{"formula": "amorphous Si₃N₄ with 4.3 NH₂ and 4.3 NH per 100 Å² of surface", "case": "reaction Ru(tmm)(CO)3 → Ru(tmm)(CO)2* + CO (Ru(tmm)(CO)3 = tricarbonyl(trimethylenemethane)ruthenium) at a full inhibitor layer of benzoic acid (bound by PhCOOH + NH2* → C7H5O2* + NH3; 4.3 per nm²), less one molecule per cell,, cell footprint 1.16 nm²", "xc": "optB88-vdW//r2SCAN+rVV10", "remark": "not checked against measurements; a higher saddle may lie on the way; from a constrained structure, not a true saddle; its edge-sharing tetrahedra may be unusually reactive; one patch of a glass that a learned potential made; the slab has a lower form", "saddle-point energy relative to the isolated reactants [eV]": 2.32, "activation barrier from the adsorbed state [eV]": 3.07, "transition-state energy difference between the inhibited and uninhibited surfaces (inhibited − uninhibited, each at its best site) [eV]": 1.61}
{"formula": "clean (0001) surface of ruthenium", "case": "reaction HfCp(NMe2)3 → C11H22HfN3* + H* (by C-H scission; HfCp(NMe2)3 = (cyclopentadienyl)tris(dimethylamido)hafnium) at a full inhibitor layer of isopropanol (bound by iPrOH → C3H7O* + ½ H2; 3.8 per nm²), cell footprint 1.57 nm²", "xc": "rev-vdW-DF2//r2SCAN+rVV10", "remark": "not checked against measurements; the inhibitors move aside, over an unknown barrier", "saddle-point energy relative to the isolated reactants [eV]": 0.84, "activation barrier from the adsorbed state [eV]": 1.38, "transition-state energy difference between the inhibited and uninhibited surfaces (inhibited − uninhibited, each at its best site) [eV]": 3.17, "reaction energy to the adsorbed products, relative to the separated reactants [eV]": 0.17}
{"formula": "methyl-terminated amorphous SiO₂ with residual OH (2.8 Si-CH₃ and 1.4 OH per nm²), a model of SiOCH", "case": "reaction AcOH → OAc* + H* (by O-H scission, opening one of the surface's Si-O bonds; AcOH = acetic acid), cell footprint 1.45 nm²", "xc": "HSE06-D3(BJ)//r2SCAN+rVV10", "remark": "r2SCAN+rVV10 missed its lab check on barriers; one patch of a glass that a learned potential made; the slab may have a lower form", "saddle-point energy relative to the isolated reactants [eV]": 0.78}
{"formula": "clean (110) surface of tungsten", "case": "reaction HfCp2Me2 → Hf(C5H5)2Me* + Me* (HfCp2Me2 = bis(cyclopentadienyl)dimethylhafnium), cell footprint 1.13 nm²", "xc": "RPBE//r2SCAN+rVV10", "remark": "r2SCAN+rVV10 missed its lab check on barriers", "saddle-point energy relative to the isolated reactants [eV]": 0.68}